First-principles data

We ran r²SCAN on a (102)-oriented tetragonal Pt3AuSi surface (#129) and found that its E_surf is 1.55 J/m².
We ran r²SCAN on orthorhombic MoRe2B (#63) and found that its average volume per atom is 12.5 Å3/atom.
When monoclinic Ta2V2Sn2C3 (#12) is calculated with r²SCAN, the largest site-resolved magnetic moment is 0.50 Bohr magnetons, the spontaneous magnetization is 0.00 T, the abs(P(E_F)) is 0.00 % and the FM stabilisation energy against the most favourable competing order is -14.5 meV per magnetic atom.
When Pt17Te31 (P3m1) is calculated with r²SCAN+rVV10, the modulus of elasticity in shear is 37 GPa and the Young modulus is 95 GPa.
When a (110)-oriented monoclinic YMgAlGeO6 surface (#14) is calculated with r²SCAN, the E_surf is 1.16 J/m².
When orthorhombic BaThAlP3 (#63) is calculated with DD-r²SCANH with spin-orbit coupling, the calculated bandgap energy is 1.25 eV.
When a (111)-oriented cubic MgCu3 surface (#221) is calculated with r²SCAN, the E_surf is 1.23 J/m².
When hexagonal LiSrAl2N3 (#194) is calculated with DD-RSH-CAM with spin-orbit coupling, the calculated energy by which the lowest direct gap exceeds the band gap with the DD-RSH-CAM functional is 0.80 eV.
When Rb7AgCrMo7Sb8O48 (Cm) is calculated with HSE, the calculated E_gap with SO coupling is 2.33 eV.
When a (103)-oriented tetragonal LaRuOsSi2 surface (#129) is calculated with r²SCAN, the E_vac − E_F is 3.92 eV.
We ran r²SCAN on a (10-10)-oriented trigonal La7BiTi8Sb8O48 surface (#149) (remark: may be polar) and found that its E_surf is 1.52 J/m².
When monoclinic LiSr2Zn2GaN4 (#8) is calculated with r²SCAN, the magnetic moment per atom is 0.00 Bohr magnetons per atom.
We ran a fit to the RPA's screening (on r²SCAN's bands) on rhombohedral LaAlSi2S6 (#146) and found that its range-separation parameter μ is 1.24 Å⁻¹.
When monoclinic SnV11S16 (#10) is calculated with r²SCAN, the formation energy is -1.22 eV per atom.
When hexagonal HfTe2 (#186) is calculated with r²SCAN+D4, the magnetic moment per atom is 0.00 Bohr magnetons per atom.
We ran RPBE on a (001)-oriented orthorhombic TaCoNi2 surface (#63) and found that its H adsorption energy (RPBE) is -0.70 eV, its N adsorption energy (RPBE) is -0.40 eV and its RPBE adsorption energy difference E_ads(H) − E_ads(N) is -0.30 eV.
When H in an interstitial position in wollastonite (CaSiO3) (#2) is calculated with r²SCAN, against HSE06's band edges, the donor ionization energy is 2.19 eV, the acceptor ionisation energy (E_A − E_V) is 4.47 eV, the depth ΔE of the deepest defect level from the closer of E_c and E_v is 2.19 eV and the H⁺ interstitial formation energy at the top of the valence band (chemical potential from H2 gas) is -2.26 eV.
Experimentally, CsK2Sb (Fm-3m) has a band gap of 1.0 eV. We ran HSE06+D3 on cubic CsK2Sb (#216) and found that its calculated bandgap energy is 1.31 eV.
We ran r²SCAN on Hf2OsAl3 (P63/mmc) and found that its ρ is 10.43 g cm⁻³, its energy above the convex hull of competing phases is -49 meV per atom, its atomization energy per atom is 5.91 eV per atom and its D(E_F) is 0.58 per eV per atom.
When cubic Cs3Sb is calculated with HSE06+D3, the average volume per atom is 44.4 Å3/atom.
We ran r²SCAN on hexagonal NdNiIn (#189) and found that its modulus of elasticity in shear is 29 GPa and its Young modulus is 78 GPa.
We ran r²SCAN on monoclinic K3Ba70(BO3)24P23 (#12) and found that its formation energy is -2.46 eV per atom.
We ran DFT-LDA on tetragonal Ta3Ru8Sn5 (#123) (compare: mixture) and found that its V_0 (LDA) is 15.62 Å3/atom and its formation energy in the local density approximation is -0.221 eV per atom.
We ran r²SCAN+rVV10 on tetragonal Ba5Hg3O (#129) and found that its average volume per atom is 33.8 Å3/atom.
When tetragonal TaNb4S4 (#87) is calculated with r²SCAN, the bulk modulus K is 146 GPa.
We ran r²SCAN+rVV10 on a (112)-oriented tetragonal LiZnGaAs2 surface (#115) and found that its VBM depth below vacuum is 4.45 eV.
We ran r²SCAN+rVV10 on tetragonal NaMg2GaTe4 (#121) and found that its ρ is 4.04 g cm⁻³, its energy above the convex hull of competing phases is 29 meV per atom and its atomization energy per atom is 3.07 eV per atom.
When monoclinic RbW2O4F5 (#13) is calculated with HSE06+D3, the average volume per atom is 14.7 Å3/atom.
We ran HSE on MgZn2TeSe2 (Cmc21) and found that its calculated E_g^dir is 2.82 eV and its calculated E_gap with SO coupling is 2.62 eV.
We ran HSE on Ca5Ge3O11 (C2/m) and found that its formation energy is -2.57 eV per atom.
We ran r²SCAN on a (210)-oriented cubic BaO surface (#216) and found that its E_surf is 0.66 J/m².
When a (010)-oriented triclinic CsSr3Mg7Al9N16 surface (#1) is calculated with r²SCAN, the E_surf is 1.43 J/m².